DFT-r2SCAN predicts that InRuO4 (P2/c) has an elastic constant C11 of 237 GPa, an elastic constant C12 of 150 GPa, an elastic constant C13 of 158 GPa, an elastic constant C22 of 257 GPa, an elastic constant C23 of 133 GPa and an elastic constant C33 of 330 GPa.
DFT-r2SCAN predicts that WPd₆Ga (P4/mmm, no. 123) has a closest Pd–Pd contact distance of 2.73 angstrom, a nearest-neighbour W–Pd distance of 2.73 angstrom and a nearest-neighbour Pd–Ga distance of 2.75 angstrom.
DFT-r2SCAN predicts that Sc4Pt2AgZn (R-3m) has a V/N of 18.3 Å3/atom.
DFT-r2SCAN predicts that K2(H6TeO6)(SeO4) (C2/c) has an electric field gradient Vzz at Se of -0.88 ×10²¹ V/m² and an EFG asymmetry parameter η at the Se site of 0.72.
DFT-r2SCAN predicts that KBiZn₄O₇ (P6₃mc, no. 186) has a ΔHf of -1.52 eV/atom.
r2SCAN+rVV10 predicts that TaSbF₁₀ (P1̄, no. 2) has a theoretical spin-orbit-corrected direct band-gap energy of 5.92 eV.
DFT-r2SCAN gives Nb₂CrFe (P4/mmm, no. 123) an absorption cross section per unit volume of a small sphere in water from 400 to 700 nm of 9.4 μm²/μm³ and an absorption cross section per unit volume of a small sphere in water from 700 to 1350 nm of 4.4 μm²/μm³.
r2SCAN+U predicts that CsMnP4O12 (P21) has a Pugh ratio (K/G) of 1.51, a longitudinal sound velocity of 4.56 km/s, a transverse acoustic velocity of 2.70 km/s, a Debye-averaged speed of sound of 3.00 km/s, a Debye temperature of 366 K and a minimum lattice thermal conductivity of 0.94 W/mK.
DFT-r2SCAN gives Ba₇HfN₆ (Pbcn, no. 60) a ΔHf of -0.87 eV/atom.
DFT-r2SCAN gives NiPt₅ (P6̄2m, no. 189) a worst-axis ρ0λ of 9.56 ×10⁻¹⁶ Ω m² and a transport spin polarization of 7 %.
DFT-r2SCAN predicts that PdAuGa4 (P4/mmm) has an unscreened free-electron (Drude) plasma energy of 7.89 eV, a minimum unscreened plasma energy over polarizations of 7.77 eV, a lowest plasmon energy ħω_pl of 14.54 eV, a localized surface plasmon resonance quality factor −ε1/ε2 at 633 nm of 0.81, a solar absorptance of an opaque sample of 25 % and a luminous transmittance of a 10 nm thick film of 29 %.
DFT-r2SCAN gives GdPd₂Si₂ (I4/mmm, no. 139) a reflectivity at 450 nm of 39 %, a reflectivity at 550 nm of 52 %, a reflectivity at 633 nm of 57 % and a reflectivity at 650 nm of 58 %.
DFT-r2SCAN predicts that La2Pd17 (R-3m) has an unscreened free-electron (Drude) plasma energy of 2.70 eV, a lowest plasmon energy ħω_pl of 8.42 eV, a localized surface plasmon resonance quality factor −ε1/ε2 at 633 nm of 0.28, a solar absorptance of an opaque sample of 37 %, a luminous transmittance of a 10 nm thick film of 24 % and a hyperbolic bandwidth of 0.00 eV.
DFT-r2SCAN gives LaRh₂IrB (P4/mmm, no. 123) a reflectivity at 450 nm of 50 %, a reflectivity at 550 nm of 50 %, a reflectivity at 633 nm of 51 % and a reflectivity at 650 nm of 51 %.
DFT-r2SCAN gives Pt₁₂AgGa₃ (P4/mmm, no. 123) a Bader volume averaged over Pt sites of 16.5 Å³, a Bader volume averaged over Ag sites of 13.4 Å³ and a Bader volume averaged over Ga sites of 10.2 Å³.
DFT-r2SCAN predicts that RhCu (P4/nmm, no. 129) has a Bader volume averaged over Rh sites of 14.2 Å³ and a Bader volume averaged over Cu sites of 11.2 Å³.
DFT-r2SCAN predicts that La₂Ni₃Ge (P6̄m2, no. 187) has a V/N of 20.1 Å3/atom.
DFT-HSE06 predicts that CsAcMnTe₃ (P2₁/m, no. 11) has a theoretical E_gap of 2.46 eV.
DFT-r2SCAN predicts that TlSbO4 (Cmmm) has an electron effective mass for density of states calculations of 0.16 m_0, an effective DOS Nc (T = 300 K) of 1.7e+18 per cm³, an energy difference between the first and second conduction bands of 4.83 eV, an effective mass (holes) of 2.3 m_0, a density-of-states mass md* for holes of 5.1 m_0 and a valence-band effective DOS at 300 K of 2.9e+20 per cm³.
r2SCAN+rVV10 predicts that C₂₂H₃₂N₆O₆ (P1̄, no. 2) has a carbon 2p occupation number per atom of 2.8, a C 2p-band center vs. VBM (occupied states) of -4.55 eV, a hydrogen 1s occupation number per atom of 0.7, a H 1s-band center vs. VBM (occupied states) of -5.09 eV, an oxygen 2p occupation number per atom of 4.7 and an O 2p-band center vs. VBM (occupied states) of -3.12 eV.
r2SCAN+rVV10 gives C9H10N2S2 (P-1) an energy above the ground-state hull of 227 meV/atom, a cohesive energy of the solid of 4.70 eV/atom and a mass density of 1.44 g/cm³.
r2SCAN+rVV10 predicts that Y₄BiP₂ (Cmcm, no. 63) has an yttrium 4d occupation number per atom of 2.1, a bismuth 6s occupation number per atom of 1.6, an EF-referenced center of mass of the occupied Bi 6s partial DOS of -11.25 eV, a bismuth 6p occupation number per atom of 3.8, an EF-referenced center of mass of the occupied Bi 6p partial DOS of -2.76 eV and a phosphorus 3p occupation number per atom of 3.9.
DFT-HSE06 gives ZnGa₂TeO₆ (C2/c, no. 15) a theoretical E_gap of 4.16 eV.
DFT-r2SCAN gives SrCaPdSi3 (Fmmm) a mean net atomic charge of Sr from Bader analysis of 1.39 e, a mean net atomic charge of Ca from Bader analysis of 1.42 e, a mean net atomic charge of Pd from Bader analysis of -1.11 e and a mean net atomic charge of Si from Bader analysis of -0.57 e.